DFT results

α-cristobalite SiO$_{2}$(101) surface with a single-silanol density of 4.9 nm⁻², reaction O-H* + SiMe3(OMe) + H2O → O-SiMe3* + MeOH + H2O (first ligand exchange), in-plane supercell area 1.63 nm² by r2SCAN+rVV10 → Bader charge of the reacting Si atom at the transition state 3.03 e